Calculated properties

DFT (PBEsol) gives Zr2Ir3CuSi4 [P-4m2] an atomic volume of 15 Å³ per atom. DFT (r2SCAN) gives MgCdScN [R3m] a ΔE_f of -0.2 eV/atom. HSE12s gives MnIrCoGe [F-43m] a magnetic moment per atom of 1.4 Bohr magnetons per atom. DFT (r2SCAN) gives Sr3Ga2O6 [I4/mmm] a hole effective mass (harmonic mean over directions) of 1.120 m0. r2SCAN+D3(BJ) predicts that VMo3S7Se [P3m1] (on the lattice of NbMo3S7Se) has a magnetic moment per atom of 0.1 Bohr magnetons per atom. DFT (r2SCAN) predicts that a two-dimensional structure of CdF2 has a calculated smallest direct gap of 4.572 eV. GFN1-xTB (tight binding) gives In3Al3P4As2 [P3m1] (+2% biaxial strain in the (0001) plane) an E(ε) − E(0) of 6.466 meV per atom and an avg. in-plane stress (+ = tension) of 2.204 GPa. DFT (LDA) predicts that WSe2 [Pmn21] (at 8 GPa) (remark: doubtful: it includes the strain energy of another functional's geometry) has a relative enthalpy ΔH vs. the P-6m2 polymorph of -3.22 meV per atom. PET-OMat-S (machine-learned potential) gives TaTiNi2 [P4/mmm] a ΔE_f of -0.2 eV/atom. GLLB-SC gives Mg2Sn2P3As [C2] a hole effective mass (harmonic mean over directions) of 0.343 m0. AM05 predicts that Mo [Im-3m] (+1.2% uniaxial strain along [001]) has a DOS within ~0.2 eV of E_F of 0.616 states/eV per atom, a Fermi velocity averaged over the Fermi surface of 7.995 10⁵ m/s, an E(ε) − E(0) of 2.884 meV per atom and a longitudinal stress in uniaxial tension (+) or compression (−) of 5.063 GPa. DFT (r2SCAN) predicts that V3W5 [Im-3m] (-2.4% uniaxial strain along [111]) (remark: doubtful) has an E(ε) − E(0) of 8.720 meV per atom. PET-OMat-S (machine-learned potential) gives Fe2Co3Pt [P-3m1] (+1.2% uniaxial strain along [0001]) an E(ε) − E(0) of 1.732 meV per atom and a longitudinal stress in uniaxial tension (+) or compression (−) of 3.671 GPa. r2SCAN+rVV10 gives LaYScAlO6 [R3] (remark: doubtful) a conduction-band effective mass of 1.27 m0. HSE06+D3(BJ) predicts that C2H6Mg [P21/c] has a calculated E_gap of 4.9 eV. OFR2 gives LuScNb2Si2 [Ima2] a DOS within ~0.4 eV of E_F of 0.714 states/eV per atom.